Calculated properties

Crystal & Symmetry & System & Theory & Remark & Result \\
\hline
adsorbate-free wurtzite-type ZnO(10-10) & - & Cl atom (bonded to Mo) of intact adsorbed MoO2Cl2, adsorbed at a surface density of 0.75 × 10¹⁴ per cm² & r²SCAN on r²SCAN+rVV10 geometries & partly dissociated, with a bond stretched by over 18%; at best metastable, as a reacted form is lower; less sure, as electrons probably drifted into a level that the hole pulls down & Bader charge of Cl (with the core hole, counting its charge) 0.12 e; adsorbate's gain of Bader electrons with the core hole (which overstates the charge transfer) 0.31 \\
clean (100)-oriented TiN surface & - & Cl atom (bonded to Ti of the surface) of reacted SiMeCl3 (split into CH3Cl2Si (on Ti) and Cl (on Ti)), adsorbed at a surface density of 0.86 × 10¹⁴ per cm² & r²SCAN on r²SCAN+rVV10 geometries & other products may be lower & Bader charge of Cl (ground state) -0.70 e; Bader charge of Cl (with the core hole, counting its charge) -0.02 e; adsorbate's gain of Bader electrons with the core hole (which overstates the charge transfer) 0.41 \\
Mo2C & Pbcn & Cl migration by the interstitial mechanism, at the highest saddle for diffusion along [001], Cl next to 6 Mo and 4 C & DFT (r2SCAN) & - & Bader charge of Cl -0.80 e; Bader volume of Cl 13.6 Å³ \\
pristine Cu(100) & - & Cl atom (bonded to Mo, and to 2 Cu of the surface) of intact adsorbed MoO2Cl2, adsorbed at a surface density of 0.99 × 10¹⁴ per cm² & r²SCAN on r²SCAN+rVV10 geometries & at best metastable, as a reacted form is lower & Bader charge of Cl (ground state) -0.58 e; Bader charge of Cl (with the core hole, counting its charge) -0.04 e; adsorbate's gain of Bader electrons with the core hole (which overstates the charge transfer) 0.61 \\
(0001)-oriented α-Al2O3 with its surface hydroxylated to 15.3 bridging OH per nm² & - & Cl atom (in Cl3Ta; bonded to Ta) of the adsorbed product of the step O-H* + O-TaCl4* → (O)2TaCl3* + HCl (earlier: TaCl5 binds at O-H and loses Cl as HCl), adsorbed at a surface density of 0.73 × 10¹⁴ per cm² & r²SCAN on r²SCAN+rVV10 geometries & the product may have lower forms & Bader charge of Cl (ground state) -0.56 e; Bader charge of Cl (with the core hole, counting its charge) 0.10 e; adsorbate's gain of Bader electrons with the core hole (which overstates the charge transfer) 0.26 \\
single Cl atom inserted into amorphous Ta4N & - & single cell, most stable site, neighbours Ta 2.43, 2.46, 2.68, 2.76, 2.78 Å & DFT (r2SCAN) & a most stable site has a host atom moved to another place, and a lower one may have been missed; a learned potential made the glass & Bader charge of Cl -0.88 e; rough partial volume of Cl 15.6 Å³; largest displacement of a host atom (one of N) 3.06 Å \\
pristine Co(0001) & - & Cl atom (in Cl3Si; bonded to Si) of the adsorbed product of the step SiCl4 → SiCl3* + Cl*, adsorbed at a surface density of 1.19 × 10¹⁴ per cm² & r²SCAN on r²SCAN+rVV10 geometries & the product may have lower forms & Bader charge of Cl (ground state) -0.73 e; Bader charge of Cl (with the core hole, counting its charge) -0.05 e; adsorbate's gain of Bader electrons with the core hole (which overstates the charge transfer) 0.73 \\
clean (10-10)-oriented GaN surface & - & Cl atom (bonded to Cl, and to Ga of the surface) of intact adsorbed Cl2, adsorbed at a surface density of 1.01 × 10¹⁴ per cm² & r²SCAN on r²SCAN+rVV10 geometries & at best metastable, as a reacted form is lower; less sure, as electrons probably drifted into a level that the hole pulls down & Bader charge of Cl (with the core hole, counting its charge) 0.23 e; adsorbate's gain of Bader electrons with the core hole (which overstates the charge transfer) 0.48 \\
clean (110)-oriented InP surface & - & Cl atom (bonded to Mo; Cl-Mo 2.28 Å) of intact adsorbed MoO2Cl2, adsorbed at a surface density of 0.68 × 10¹⁴ per cm² & r²SCAN on r²SCAN+rVV10 geometries & - & Bader charge of Cl (ground state) -0.46 e \\
CNb & Fm-3m & Cl interstitial (Cl_i), competing low-energy geometry, Cl_C plus the kicked-out C in an off-lattice position, Cl coordination: 6 Nb + 13 C, d(Cl–nearest ideal C site) = 0.10 Å & DFT (r2SCAN) & - & Bader charge of Cl -0.85 e; Bader volume of Cl 15.5 Å³ \\
hydroxylated monoclinic HfO2 (-111) facet with 2.3 terminal OH and 2.3 μ-OH groups per nm² & - & Cl atom (bonded to Nb, and to Hf of the surface; Cl-Nb 2.58 Å, Cl-surface Hf 2.81 Å) of intact adsorbed NbCl5, adsorbed at a surface density of 0.76 × 10¹⁴ per cm² & r²SCAN on r²SCAN+rVV10 geometries & a bond of the surface opens & Bader charge of Cl (ground state) -0.67 e; Bader charge of Cl (with the core hole, counting its charge) 0.01 e; adsorbate's gain of Bader electrons with the core hole (which overstates the charge transfer) 0.16 \\
single Cl atom inserted into amorphous Ru72B28 & - & in one cell, at the highest saddle of the easiest endless path, with nearby atoms Ru 2.16, Ru 2.16, Ru 2.19, Ru 2.67 Å away & DFT (r2SCAN) & a learned potential made the glass & Bader charge of Cl -0.51 e; rough partial volume of Cl 19.5 Å³; largest displacement of a host atom (one of B) 1.73 Å \\
bare hexagonal La2O3(0001) & - & Cl atom (bonded to Mo, and to La of the surface) of intact adsorbed MoO2Cl2, coverage 0.83 per nm² & r²SCAN on r²SCAN+rVV10 geometries & - & Bader charge of Cl (ground state) -0.62 e \\
OH-terminated anatase TiO2(001) (4.7 terminal OH nm⁻²) & - & Cl atom (bonded to Hf, and to Ti of the surface; one of 3 alike) of intact adsorbed HfCl4, adsorbed at a surface density of 0.78 × 10¹⁴ per cm² & r²SCAN on r²SCAN+rVV10 geometries & the real surface's full reconstruction is left out & Bader charge of Cl (ground state) -0.67 e; Bader charge of Cl (with the core hole, counting its charge) 0.03 e; adsorbate's gain of Bader electrons with the core hole (which overstates the charge transfer) 0.23; range of the initial-state Cl 2p3/2 shifts over the like atoms (highest less lowest) 0.16 eV \\
bare Cu2O(111) & - & Cl atom (bonded to 2 Cu of the surface; one of 2 alike) of reacted Si2Cl6 (split into Cl4Si2 (on Cu and O) and 2 × Cl (on Cu)), coverage 0.81 per nm² & r²SCAN on r²SCAN+rVV10 geometries & another termination may be more stable; the surface is metastable, as it has a lower form; other products may be lower & Bader charge of Cl (ground state) -0.55 e; Bader charge of Cl (with the core hole, counting its charge) 0.03 e; adsorbate's gain of Bader electrons with the core hole (which overstates the charge transfer) 0.32; range of the initial-state Cl 2p3/2 shifts over the like atoms (highest less lowest) 0.20 eV \\
α-cristobalite SiO2(101) with 4.9 Q³ silanols/nm² & - & Cl atom (in Cl3HOV; bonded to V; one of 2 alike) of the adsorbed product of the step O-H* + VOCl3 → O-VCl3(OH)*, adsorbed at a surface density of 0.61 × 10¹⁴ per cm² & r²SCAN on r²SCAN+rVV10 geometries & the product may have lower forms & Bader charge of Cl (ground state) -0.41 e; Bader charge of Cl (with the core hole, counting its charge) 0.12 e; adsorbate's gain of Bader electrons with the core hole (which overstates the charge transfer) 0.19; range of the initial-state Cl 2p3/2 shifts over the like atoms (highest less lowest) 0.18 eV \\
4H-CSi & - & Cl–Al defect pair (Cl_C–Al_Si), 4H polytype, charge -2, on the C site with 4 Si at 1.88 to 1.90 Å and the Si site with 4 C at 1.88 to 1.89 Å, atom: Cl with 3 Si at 2.15 to 2.61 Å and 1 Al at 2.23 Å, part of the defect & DFT (r2SCAN) & - & Bader charge of Cl (ground state) -0.91 e \\
Nb & Im-3m & interstitial Cl, most stable site, Cl next to 6 Nb & DFT (r2SCAN) & - & Bader charge of Cl -1.22 e; Bader volume of Cl 14.8 Å³ \\
bare monoclinic-phase ZrO2 (-111) substrate & - & Cl atom (bonded to 2 Zr of the surface) of reacted GeCl4 (split into Cl3Ge (on O and Zr) and Cl (on Zr)), adsorbed at a surface density of 0.75 × 10¹⁴ per cm² & r²SCAN on r²SCAN+rVV10 geometries & other products may be lower & Bader charge of Cl (ground state) -0.72 e; Bader charge of Cl (with the core hole, counting its charge) 0.00 e; adsorbate's gain of Bader electrons with the core hole (which overstates the charge transfer) 0.23 \\
AlN(0001), with three F for every four top Al atoms & - & Cl atom (bonded to Al, and to Al of the surface) of intact adsorbed AlMe2Cl, coverage 1.00 per nm² & r²SCAN on r²SCAN+rVV10 geometries & the slab has an unscreened polarization field; at best metastable, as a reacted form is lower; a bond of the surface opens & Bader charge of Cl (ground state) -0.81 e; Bader charge of Cl (with the core hole, counting its charge) -0.04 e; adsorbate's gain of Bader electrons with the core hole (which overstates the charge transfer) 0.16 \\
pristine Ir(111) & - & Cl atom (in Cl3Mo; bonded to Mo) of the adsorbed product of the step MoCl4* → MoCl3* + Cl* (earlier: MoCl5 dissociates at its bond to Cl), adsorbed at a surface density of 0.98 × 10¹⁴ per cm² & r²SCAN on r²SCAN+rVV10 geometries & the product may have lower forms; a charge-transfer final state, so the main line may lie higher & Bader charge of Cl (with the core hole, counting its charge) 0.03 e; adsorbate's gain of Bader electrons with the core hole (which overstates the charge transfer) 0.89 \\
pristine Pt(111) & - & Cl atom (bonded to Hf, and to Pt of the surface; one of 3 alike) of intact adsorbed HfCl4, adsorbed at a surface density of 0.94 × 10¹⁴ per cm² & r²SCAN on r²SCAN+rVV10 geometries & - & Bader charge of Cl (ground state) -0.49 e; Bader charge of Cl (with the core hole, counting its charge) 0.01 e; adsorbate's gain of Bader electrons with the core hole (which overstates the charge transfer) 0.59; range of the initial-state Cl 2p3/2 shifts over the like atoms (highest less lowest) 0.05 eV \\